DFT (PBE) gives MnGeO<sub>3</sub> (R3c) ((0001)-plane biaxial strain: -3.6%) an out-of-plane strain normal to (0001) of 3.398 %.
DFT (r2SCAN) predicts that ZrSiC<sub>2</sub> (P3m1) ((0001)-plane biaxial strain: -1.6%) has an out-of-plane strain normal to (0001) of 0.783 %.
DFT (PBE) gives Ga2AlInO6 (R3) (-2% biaxial strain in the (0001) plane) an out-of-plane strain normal to (0001) of 1.468 %.
DFT (PBEsol) gives Na<sub>6</sub>S<sub>5</sub>O (P31m) ((0001)-plane biaxial strain: +3.6%) an out-of-plane strain normal to (0001) of 0.457 %.
DFT (PBEsol) gives InGaAl2P4 (P3m1) (-1.5% biaxial strain in the (0001) plane) an out-of-plane strain normal to (0001) of 0.761 %.
DFT (PBE) gives the Ru-Cu-Al compound Ru<sub>2</sub>Cu<sub>5</sub>Al<sub>5</sub> (R3) ((0001)-plane biaxial strain: +2%) an out-of-plane strain normal to (0001) of -1.454 %.
DFT (r2SCAN) predicts that Hf2NbO6 (P-3m1) (+3% biaxial strain in the (0001) plane) has an out-of-plane strain normal to (0001) of -3.752 %.
PBE+D3(BJ) predicts that In4Te2SeS (P3m1) (-1.5% biaxial strain in the (0001) plane) has an out-of-plane strain normal to (0001) of 1.231 %.
PBE+D3(BJ) gives HfZrSSe<sub>3</sub> (P3m1) ((0001)-plane biaxial strain: -0.75%) an out-of-plane strain normal to (0001) of 0.292 %.
rev-vdW-DF2 predicts that ScGe2SbTe5 (P3m1) (+1.5% biaxial strain in the (0001) plane) has an out-of-plane strain normal to (0001) of -1.221 %.
rev-vdW-DF2 gives 1T-CrS<sub>2</sub> ((0001)-plane biaxial strain: +1.6%) an out-of-plane strain normal to (0001) of -1.292 %.
DFT (PBE) predicts that Ga<sub>5</sub>P<sub>2</sub>As<sub>2</sub>Sb (R3m) ((0001)-plane biaxial strain: +1.5%) has an out-of-plane strain normal to (0001) of -0.622 %.
DFT (PBE) predicts that the lithium magnesium manganese oxide Li<sub>2</sub>MgMn<sub>3</sub>O<sub>8</sub> (R-3m) ((0001)-plane biaxial strain: -2.4%) has an out-of-plane strain normal to (0001) of 1.328 %.
PBE+D3(BJ) gives Ga<sub>2</sub>TeSe (P-6m2) ((0001)-plane biaxial strain: -3%) an out-of-plane strain normal to (0001) of 1.664 %.
DFT (PBE) gives Al8P7As (R3m) (-1.5% biaxial strain in the (0001) plane) an out-of-plane strain normal to (0001) of 0.786 %.
DFT (PBE) gives wurtzite InN ((0001)-plane biaxial strain: +0.5%) an out-of-plane strain normal to (0001) of -0.373 %.